transition-state theory on HSE06-D3(BJ)//r2SCAN+rVV10 with a CCSD(T) cluster correction gives the etch step (*O)3Si(OH) + HF(g) → (*O)2SiF(OH) + *OH (HF breaking the Si-O back bond, with a neighbouring group of the surface as the proton's relay) on hydroxylated α-quartz SiO₂(101̄0) with 7.6 vicinal silanols nm⁻² (computational cell spanning 1.31 nm² in the surface plane) (remark: r2SCAN+rVV10 missed its lab check on barriers) a log10 of the rate of crossing the barrier in s⁻¹ (from the gas at 1 Torr, per free site, 25 °C) of -27.4, a log10 of the rate of crossing the barrier in s⁻¹ (from the gas at 1 Torr, per free site, 250 °C) of -14.9, a log10 of the rate of crossing the barrier in s⁻¹ (from the gas at 1 Torr, per free site, 600 °C) of -8.2, a log10 of the rate constant of crossing the barrier in s⁻¹ (from the adsorbed state, 25 °C) of -26.8, a log10 of the rate constant of crossing the barrier in s⁻¹ (from the adsorbed state, 250 °C) of -10.2 and a log10 of the rate constant of crossing the barrier in s⁻¹ (from the adsorbed state, 600 °C) of -1.3.
transition-state theory on rev-vdW-DF2//r2SCAN+rVV10 predicts that the reaction GeH3Cl(g) → GeH3* + Cl* (dissociative adsorption) at two bonded surface atoms (bare Ge and bare Ge) on Ge(110) surface with its remaining dangling bonds terminated by H (cell cross-section 1.36 nm² parallel to the surface) (remark: r2SCAN+rVV10 missed its lab check on barriers) has a log10 of the rate of crossing the barrier in s⁻¹ (from the gas at 1 Torr, per free site, 300 °C) of 0.5, a log10 of the rate of crossing the barrier in s⁻¹ (from the gas at 1 Torr, per free site, 400 °C) of 0.7, a log10 of the rate of crossing the barrier in s⁻¹ (from the gas at 1 Torr, per free site, 500 °C) of 0.9, a log10 of the rate constant of crossing the barrier in s⁻¹ (from the adsorbed state, 300 °C) of 8.3, a log10 of the rate constant of crossing the barrier in s⁻¹ (from the adsorbed state, 400 °C) of 8.8 and a log10 of the rate constant of crossing the barrier in s⁻¹ (from the adsorbed state, 500 °C) of 9.2.